Rh2PtSn [#123] by PBEsol -> lowest ω_opt(Γ) (< 0 if imaginary) 112.6 cm⁻¹, phonon contribution to the basal-plane electrical resistivity at 300 K 21.37 uOhm cm, c-axis electron-phonon resistivity at 300 K 17.27 uOhm cm, electron-phonon coupling constant λ 0.421, average distance an electron travels between collisions at 300 K 5.136 nm
Sr2Y2O5 [C2/m], on the lattice of Sr2Sc2O5 by r2SCAN -> lowest ω_opt(Γ) (< 0 if imaginary) -122.4 cm⁻¹
NbPt2Cu [#47] by PBEsol -> lowest ω_opt(Γ) (< 0 if imaginary) 101.4 cm⁻¹
RuB [P-6m2], -2% biaxial strain in the (10-10) plane by PBEsol -> lowest ω_opt(Γ) (< 0 if imaginary) 582.8 cm⁻¹
ZrPdCuSn [#216] by HSE12s -> lowest ω_opt(Γ) (< 0 if imaginary) 114.2 cm⁻¹
In2PbBr2I2 [#12], +2.4% biaxial strain in the (100) plane by PBEsol -> lowest ω_opt(Γ) (< 0 if imaginary) 23.90 cm⁻¹, mean high-frequency relative permittivity 7.056, n_∞ (orientational average) 2.656
B4P2BiSb [#115] by PBEsol -> lowest ω_opt(Γ) (< 0 if imaginary) 87.56 cm⁻¹
rhombohedral graphite (carbon), +3.38% shear strain between [1-100] and [11-20] by r2SCAN+rVV10 -> lowest ω_opt(Γ) (< 0 if imaginary) 880.9 cm⁻¹
ScZnAlO4 [#160] by PBEsol -> lowest ω_opt(Γ) (< 0 if imaginary) 106.7 cm⁻¹, mean high-frequency relative permittivity 4.096, n_∞ (orientational average) 2.024, birefringence (n_e − n_o) -0.057
SiGe4C [#156], +0.75% uniaxial strain along [1-100] by r2SCAN -> lowest ω_opt(Γ) (< 0 if imaginary) 69.81 cm⁻¹
BaPtSn3 [I4mm] by PBEsol -> lowest ω_opt(Γ) (< 0 if imaginary) 62.29 cm⁻¹
NbPt2 [#71], +0.8% biaxial strain in the (001) plane by r2SCAN -> lowest ω_opt(Γ) (< 0 if imaginary) 100.9 cm⁻¹
TaW2Mo [#71], at 8 GPa by HSE06 -> lowest ω_opt(Γ) (< 0 if imaginary) 163.7 cm⁻¹
AlGaO2Cl2 [Pmm2], on the lattice of AlInO2Cl2 by HSE06+D3 -> lowest ω_opt(Γ) (< 0 if imaginary) 99.93 cm⁻¹
Al7As5Sb2 [#119] by PET-OMat-S (machine-learned potential) -> lowest ω_opt(Γ) (< 0 if imaginary) 48.09 cm⁻¹, average lattice thermal conductivity at 300 K 29.01 W/(m·K), lattice thermal conductivity κ_⊥ (normal to c) at 300 K 35.01 W/(m·K), κ_l,avg (300 K, no isotope scattering) 29.29 W/(m·K)
B4PAsSb2 [R3m], +1% uniaxial strain along [11-20] by PBEsol -> lowest ω_opt(Γ) (< 0 if imaginary) 78.50 cm⁻¹
IrPt [#129], on the lattice of FePt by r2SCAN (remark: doubtful: it relaxed to a cell whose proportions differ from the given one's by over 8%) -> lowest ω_opt(Γ) (< 0 if imaginary) 120.7 cm⁻¹
RbNaPtH2 [#160] by r2SCAN -> lowest ω_opt(Γ) (< 0 if imaginary) 40.59 cm⁻¹, mean high-frequency relative permittivity 3.567, n_∞ (orientational average) 1.889, birefringence (n_e − n_o) -0.260
Pt2Mo-type VNi2, -0.8% biaxial strain in the (001) plane by PET-OMAD-S (machine-learned potential) -> lowest ω_opt(Γ) (< 0 if imaginary) 193.7 cm⁻¹
B7NP6 [#119] by r2SCAN -> lowest ω_opt(Γ) (< 0 if imaginary) -93.60 cm⁻¹
Sn7S5Se2 [#166], on the lattice of Pb7S5Se2 by r2SCAN -> lowest ω_opt(Γ) (< 0 if imaginary) -109.1 cm⁻¹
H3S2 [#1] by HSE06+D3 -> lowest ω_opt(Γ) (< 0 if imaginary) 40.91 cm⁻¹
Cs3CuF6 [#2], at 4 GPa by r2SCAN -> lowest ω_opt(Γ) (< 0 if imaginary) 41.96 cm⁻¹
In3GaPSb3 [Pm] by PET-OMat-S (machine-learned potential) -> lowest ω_opt(Γ) (< 0 if imaginary) 11.18 cm⁻¹
Ga2Al2N3P [#35], +1% biaxial strain in the (001) plane by PET-MAD-S 1.6 (machine-learned potential) -> lowest ω_opt(Γ) (< 0 if imaginary) 158.5 cm⁻¹
Li4AgNI2 [#71] by PBEsol -> lowest ω_opt(Γ) (< 0 if imaginary) 54.53 cm⁻¹, mean high-frequency relative permittivity 4.928, n_∞ (orientational average) 2.220
In3PAs2 [#36] by PET-OMat-S (machine-learned potential) -> lowest ω_opt(Γ) (< 0 if imaginary) 43.80 cm⁻¹, average lattice thermal conductivity at 300 K 26.75 W/(m·K), κ_l,avg (300 K, no isotope scattering) 26.80 W/(m·K)
YCd2AsO6 [#146] by r2SCAN -> lowest ω_opt(Γ) (< 0 if imaginary) 80.45 cm⁻¹, mean high-frequency relative permittivity 4.316, n_∞ (orientational average) 2.077, birefringence (n_e − n_o) -0.055
HOF [#19], at 1 GPa by rVV10 -> lowest ω_opt(Γ) (< 0 if imaginary) 85.37 cm⁻¹
CdZn6S7 [R3m], +5.4% shear strain between [11-20] and [0001] by PBEsol -> lowest ω_opt(Γ) (< 0 if imaginary) 30.14 cm⁻¹
double perovskite strontium aluminum tantalate by r2SCAN -> lowest ω_opt(Γ) (< 0 if imaginary) 48.74 cm⁻¹, mean high-frequency relative permittivity 4.016, n_∞ (orientational average) 2.004, birefringence (n_e − n_o) 0.000
InGa3P3As [#38], +0.5% uniaxial strain along [001] by HSE06 -> lowest ω_opt(Γ) (< 0 if imaginary) 62.91 cm⁻¹